Calculated properties

DFT (PBE) run on TlTi5Se8 (space group C2/m), at 3 GPa finished: maximum first-shell bond length around thallium = 3.518 Å, volume strain ε_V = -5.012 %
DFT (PBEsol) run on TlGaPAs (space group Pmm2), +0.75% biaxial strain in the (001) plane finished: maximum first-shell bond length around thallium = 2.655 Å, lattice strain Δd/d_0 of the (001) planes = -0.778 %